Calculated properties

Task: estimate the r2SCAN result for Mg at the Σ13 (320)[001] symmetric tilt grain boundary in fcc Cu (one solute atom per 0.69 nm²) (remark: this method missed its lab check).
Answer: segregation energy at the preferred site with respect to the substitutional position in bulk Cu (negative = exothermic) -0.72 eV